Calculated properties

Al3SbAs2 (#119)
functional: DFT (r2SCAN)
remark: doubtful
electron effective mass: 0.34 m_e

ZnLiRbO2 (#156)
functional: DFT (PBEsol)
electron effective mass: 0.28 m_e

AuAgBeSiS4 (#82)
functional: DFT (PBEsol)
electron effective mass: 0.22 m_e

ZnCN2 (#166)
functional: TASK
electron effective mass: 0.68 m_e

HgZnMgO3 (#10)
functional: DFT (r2SCAN)
electron effective mass: 0.36 m_e

BiSbS2F2 (#31)
functional: r2SCAN+D3(BJ)
electron effective mass: 0.48 m_e

Cd3SSeTe (Imm2)
functional: DFT (PBEsol)
electron effective mass: 0.06 m_e

ZnRuCs2C6N6 (#225)
functional: DFT (LDA)
electron effective mass: 0.57 m_e

Y2GaInN4 (#160)
functional: DFT (PBEsol)
electron effective mass: 0.14 m_e

Cs2TeCl4IBr (I4mm)
functional: DFT (r2SCAN)
electron effective mass: 0.53 m_e

Zn2BeMgTe4 (#160)
functional: LDA+U
remark: doubtful
electron effective mass: 0.14 m_e

InLa2S4Cl (#12)
functional: r2SCAN+D3(BJ)-ATM
electron effective mass: 0.28 m_e